Compound, Symmetry, System, Theory, Remark, Result, expt.
TaV2MoO6, R3, +0.8% biaxial strain in the (0001) plane, LDA, doubtful, average DOS within approximately ±0.2 eV of the Fermi level 0.593 states/eV per atom; spin polarization ratio near the Fermi energy 73.41 %, -
Sr-Co-Cu compound SrCoCu₄, P6̄m2, -, r²SCAN, -, mass per unit volume 7.122 g/cm3; average nearest-neighbor distance ⟨d_NN⟩ 2.573 angstrom; a-axis length 5.230 angstrom; length of lattice vector c 3.945 angstrom; mean bond length between the Co site and its 6 nearest neighbours 2.483 angstrom, -
calcium hydride CaH₂, P4₂/mnm, -, r²SCAN, -, a-axis length 5.081 angstrom; length of lattice vector c 3.654 angstrom; mass per unit volume 1.482 g/cm3; average nearest-neighbor distance ⟨d_NN⟩ 2.241 angstrom; shortest interatomic distance involving Ca 2.241 angstrom, CaH2 (Pnma): density = 1.9 g/cm³ (298 K)
Al₂Ga₂B₃N₇, Imm2, -, vdW-DF-C09, -, average electron effective mass 0.60 m₀, -
SnZnCu₂S₂Se₂, P1, "P1 configuration, 50% heteroatomic pairs", r²SCAN0, doubtful: it includes the strain energy of another functional's geometry, E − E(C2 ordering) 8.851 meV/atom, -
nevskite (BiSe), -, -0.75% uniaxial deformation along [11̄00], CAM-B3LYP, -, theoretical minimum vertical band gap 0.167 eV, -
CAuClSe, Cmcm, "-1.5% biaxial strain parallel to (010), zero out-of-plane strain", TASK, -, theoretical minimum vertical band gap 2.852 eV, -
Cr-Rh-Ni-Al compound CrRh₄NiAl₂, P4/mmm, with the lattice vectors of CrRh₄NiGa₂, PBEsol, doubtful, magnetic moment per atom 0.30 μB/atom, -
zinc aluminum boride ZnAl₂B₆, P6₃/mmc, -, HSE12s, -, theoretical E_gap 0.00 eV, -
copper germanide Cu₈Ge, I4/mmm, -, r²SCAN, -, ΔH_f 0.01 eV atom⁻¹, -
potassium ytterbium selenide KYbSe₂, P6₃/mmc, -, r²SCAN, -, bulk elastic modulus 42 GPa, -
La₂SbSe, R3̄m, -, r²SCAN, -, mass per unit volume 6.249 g/cm3; average nearest-neighbor distance ⟨d_NN⟩ 3.148 angstrom, -